Simulation summary

| crystal | symmetry | case | functional | remark | result |
|---|---|---|---|---|---|
| In3GaNAs3 | P1 | - | HSE12 | - | density of states within about 0.4 eV of the Fermi energy 0.040 states/eV per atom |
| Cr2Mo2CN3 | P3m1 | - | DFT (PBEsol) | - | density of states within about 0.4 eV of the Fermi energy 0.473 states/eV per atom |
| ordered Sn0.4Si0.2Ge0.4 | P1 | neutral silicon vacancy defect (Vac_Si) (next to 3 Ge and 1 Sn), 30-atom cell | hybrid DFT (HSE06) | - | density of states within about 0.4 eV of the Fermi energy 0.137 states/eV per atom |
| NbZr2Si2 | P4/mbm | neutral hydrogen interstitial (H_i), 30-atom cell | OFR2 | - | density of states within about 0.4 eV of the Fermi energy 0.429 states/eV per atom |
| PdPtLa2P2 | P-6m2 | substitutional selenium impurity at the phosphorus site (Se_P) (next to 3 Pd), 1 in 8 | r²SCAN+SOC | - | density of states within about 0.4 eV of the Fermi energy 0.417 states/eV per atom |
| Ti4O5 | I4/m | Cd substituting for Ti, 25% Cd | DFT-LDA | - | density of states within about 0.4 eV of the Fermi energy 0.449 states/eV per atom |
| Bi2MgGa | P4/mmm | - | DFT (PBEsol) | doubtful | density of states within about 0.4 eV of the Fermi energy 0.458 states/eV per atom |
| Zn4Cu3Au | P4/mmm | - | WC | - | density of states within about 0.4 eV of the Fermi energy 0.245 states/eV per atom |
| Mn8Nb3Si | P3m1 | neutral manganese vacancy defect (Vac_Mn) (next to 6 Mn), 36-atom cell | DFT (r2SCAN) | doubtful | density of states within about 0.4 eV of the Fermi energy 0.856 states/eV per atom; spin polarization P close to the Fermi level -14.84 %; total magnetic moment per cell 28.47 Bohr magnetons; highest spin moment of any atom 3.144 Bohr magnetons |
| Al3Ga3N5Sb | P3m1 | substitutional oxygen impurity at the nitrogen site (O_N) (site 1 of 5), 20% O | r²SCAN+rVV10 | - | density of states within about 0.4 eV of the Fermi energy 0.086 states/eV per atom |
| C14 Be2W | P63/mmc | neutral W vacancy, 36-atom cell | DFT (PBEsol) | - | density of states within about 0.4 eV of the Fermi energy 0.255 states/eV per atom |
| GaAuNi2 | P4/mmm | substitutional zinc impurity at the gallium site (Zn_Ga), 1 in 8 | r²SCAN+SOC | doubtful: the average over energy may be far from the value at the Fermi level itself, and can even change the other way | density of states within about 0.4 eV of the Fermi energy 0.696 states/eV per atom |
| ordered Hf0.5Zr0.5Fe2 | F-43m | neutral hafnium vacancy defect (Vac_Hf), 24-atom cell | DFT (PBEsol) | - | density of states within about 0.4 eV of the Fermi energy 0.946 states/eV per atom; spin polarization P close to the Fermi level -6.82 %; total magnetic moment per cell 22.93 Bohr magnetons; highest spin moment of any atom 1.839 Bohr magnetons |
| GaIn4AsSb4 | R3m | - | HISS | - | density of states within about 0.4 eV of the Fermi energy 0.035 states/eV per atom |
| Y3Pd12Ag | P4/mmm | - | r²SCAN+rVV10 | - | density of states within about 0.4 eV of the Fermi energy 0.616 states/eV per atom |
| InPd | Pm-3m | - | HSEsol | - | density of states within about 0.4 eV of the Fermi energy 0.267 states/eV per atom |
| AlZnCoRh | F-43m | neutral zinc-on-cobalt antisite (Zn_Co), 32-atom cell | HSE12 | - | density of states within about 0.4 eV of the Fermi energy 0.214 states/eV per atom |
| Bi3SeS3 | P21/m | substitutional arsenic impurity at the selenium site (As_Se), 1 in 4 | DFT (PBEsol) | - | density of states within about 0.4 eV of the Fermi energy 0.305 states/eV per atom |
| Ti5GeSi2 | Ama2 | neutral germanium vacancy defect (Vac_Ge), 32-atom cell | DFT (r2SCAN) | - | density of states within about 0.4 eV of the Fermi energy 0.757 states/eV per atom |
| AlFeMnTi | F-43m | substitutional tin impurity at the aluminum site (Sn_Al), 1 in 8 | r²SCAN+rVV10 | doubtful | density of states within about 0.4 eV of the Fermi energy 0.554 states/eV per atom; spin polarization P close to the Fermi level -10.67 %; total magnetic moment per cell 33.43 Bohr magnetons; highest spin moment of any atom 3.373 Bohr magnetons |
| La4InTe3 | I4/mmm | - | r²SCAN+SOC | - | density of states within about 0.4 eV of the Fermi energy 0.451 states/eV per atom |
| Ru6ScP4 | P-6m2 | neutral ruthenium-on-phosphorus antisite (Ru_P) (6-fold site), 33-atom cell | hybrid DFT (HSE06) | - | density of states within about 0.4 eV of the Fermi energy 0.309 states/eV per atom |
| α′-Ag3In | Pm-3m | Mg substituting for In, 1 in 8 | HSE03 | - | density of states within about 0.4 eV of the Fermi energy 0.270 states/eV per atom |
| MoTiN2 | P-3m1 | - | DFT (r2SCAN) | - | density of states within about 0.4 eV of the Fermi energy 0.395 states/eV per atom |
| calcite-type titanium borate | - | substitutional manganese impurity at the titanium site (Mn_Ti), 1 in 8 | OFR2 | - | density of states within about 0.4 eV of the Fermi energy 0.269 states/eV per atom; spin polarization P close to the Fermi level 98.91 %; total magnetic moment per cell 11 Bohr magnetons; highest spin moment of any atom 4.463 Bohr magnetons |
| IrAl3 | P63/mmc | In substituting for Al (3-fold site), 16.7% In | hybrid DFT (HSE06) | - | density of states within about 0.4 eV of the Fermi energy 0.191 states/eV per atom |
| In3Hf5 | Cmmm | neutral indium vacancy defect (Vac_In) (next to 8 Hf and 4 In), 32-atom cell | HISS | - | density of states within about 0.4 eV of the Fermi energy 0.581 states/eV per atom |
| Al4Pt3MnY2 | C222 | substitutional cadmium impurity at the aluminum site (Cd_Al) (site 2 of 3), 1 in 12 | DFT (r2SCAN) | - | density of states within about 0.4 eV of the Fermi energy 0.578 states/eV per atom; spin polarization P close to the Fermi level -3.47 %; total magnetic moment per cell 9.93 Bohr magnetons; highest spin moment of any atom 3.740 Bohr magnetons |
| Ag3CuAl2 | P3m1 | Zn substituting for Al (site 2 of 2), 1 in 8 | OFR2 | - | density of states within about 0.4 eV of the Fermi energy 0.270 states/eV per atom |
| La2IrRhP2O2 | P-4m2 | Mn substituting for Rh, 1 in 4 | r²SCAN+rVV10 | - | density of states within about 0.4 eV of the Fermi energy 0.266 states/eV per atom |
| CuRhCoMo | I-4m2 | - | DFT (PBEsol) | doubtful: it relaxed to a cell whose proportions differ from the given one's by over 8% | density of states within about 0.4 eV of the Fermi energy 0.761 states/eV per atom; modulus of rigidity (Hill average) 103.2 GPa; E_Hill 274.1 GPa; energy of mixing ΔE_mix (reference states: MoRh2Cu and MoCo2Cu, both in space group I4/mmm) 18.58 meV atom⁻¹; ν_H 0.328; longitudinal wave speed c_L in a polycrystal 6.145 km s⁻¹ |
| Co4ZrP2 | P42/mnm | - | DFT (PBEsol) | - | density of states within about 0.4 eV of the Fermi energy 1.073 states/eV per atom; spin polarization P close to the Fermi level -7.32 %; highest spin moment of any atom 0.236 Bohr magnetons |